First-principles data

- annealed Ge (top layer: 60 nm, Ga 4×10²⁰/cm³, substrate: P 1×10¹⁷/cm³, anneal: 800 °C, 0.03 s): r2SCAN solubilities by mass action, with pair-diffusion equations activated dopant concentration at the surface 39.8 10¹⁹ cm⁻³
- 60 nm of Ga-doped Ge (3×10²⁰ cm⁻³) on Sb-doped Ge (1×10¹⁶ cm⁻³) annealed at 700 °C for 0.5 s: r2SCAN solubilities by mass action, with pair-diffusion equations activated dopant concentration at the surface 29.9 10¹⁹ cm⁻³
- 20 nm P-doped Si layer (1×10²¹ cm⁻³) on a substrate doped with B (1×10¹⁸ cm⁻³) after annealing at 1250 °C for 0.0031 s: r2SCAN solubility by mass action in a pair-diffusion simulation activated dopant concentration at the surface 33.8 10¹⁹ cm⁻³